Simulation summary

- trigonal Ti2GeO5 (P-3, no. 147): r2SCAN+U calculated band gap 1.28 eV
- Ti2V4CoAl3 (R-3m): PBEsol volume 13.7 Å³/atom
- tetragonal LuCoC (P4_2/mmc, no. 131), (101) surface plane: PBEsol work function 3.51 eV
- monoclinic Sc3Hf4N8 (C2/m, no. 12): r2SCAN density 8.77 g/cm³, energy above competing phases 79 meV/atom, cohesive energy 7.02 eV/atom, states at Fermi level 0.11 per eV per atom
- triclinic Mn2FeWO6 (P1, no. 1): r2SCAN+U+rVV10 energy of formation -2.02 eV/atom
- orthorhombic Sr2AlIrS5 (Pnma, no. 62): r2SCAN density 4.66 g/cm³, energy above competing phases 34 meV/atom, cohesive energy 4.82 eV/atom
- tetragonal iron tetrafluoride (FeF4) (I4_1/amd, no. 141): r2SCAN density 3.17 g/cm³, energy above competing phases 106 meV/atom, cohesive energy 3.72 eV/atom
- triclinic Ta3Ni2Ga (P-1, no. 2): r2SCAN energy of formation -0.33 eV/atom
- tetragonal Ac2W2O7 (I4_1/a, no. 88): r2SCAN+U shear modulus 72 GPa, Young's modulus 190 GPa
- tetragonal Fe2PdPt (P4/mmm, no. 123): r2SCAN calculated band gap 0.00 eV
- Sr2Fe3PoO6 (Fmm2): r2SCAN density 4.57 g/cm³, energy above competing phases 43 meV/atom, cohesive energy 5.06 eV/atom
- cubic Yb2Si (Fm-3m, no. 225): HSE06 calculated band gap 0.33 eV
- cubic CaZn11 (Pm-3m, no. 221): r2SCAN energy of formation -0.17 eV/atom
- triclinic BaRh2SiS6 (P-1, no. 2): r2SCAN density 4.22 g/cm³, energy above competing phases 30 meV/atom, cohesive energy 4.60 eV/atom
- cubic Cs2BeMoO4 (F-43m, no. 216), double counting: following, bands: pbesol, kelvin: 600: PBEsol+DMFT at 600 K, paramagnetic gap of the paramagnet by DMFT 1.4 eV, paramagnet's largest lasting local moment along one axis by DMFT 1.68 μB, largest instantaneous local moment along one axis by DMFT 2.07 μB
- monoclinic LaBiO4 (C2/c, no. 15): HSE06 calculated least direct gap 2.47 eV
- NiGe2O5 (P-1): r2SCAN+U density 5.60 g/cm³, energy above competing phases 61 meV/atom
- monoclinic Cu3Mn2SbO6 (C2/m, no. 12): r2SCAN+U shear modulus 37 GPa, Young's modulus 102 GPa
- Sr5P2O2 (P4/nmm): r2SCAN net moment 0.00 μB/atom
- cubic Ba2LaTaO6 (Fm-3m, no. 225): r2SCAN energy of formation -3.35 eV/atom
- monoclinic CuInSn2SiN4 (P2_1/c, no. 14): r2SCAN+rVV10 energy of formation -0.26 eV/atom
- La2Co3NiB4 (C222), (130) surface, no spin: r2SCAN surface energy 1.98 J/m2
- rhombohedral Ra4ThMo2O12 (R-3m, no. 166): r2SCAN density 8.35 g/cm³, energy above competing phases 16 meV/atom, cohesive energy 5.94 eV/atom
- orthorhombic TiV3Pd8 (Pmmm, no. 47), double counting: fixed, bands: r2scan, kelvin: 600: r2SCAN+DMFT at 600 K with a fixed double counting, paramagnetic paramagnet's gap by DMFT 0.0 eV, mass enhancement by DMFT 1.41, paramagnet's largest lasting local moment along one axis by DMFT 0.64 μB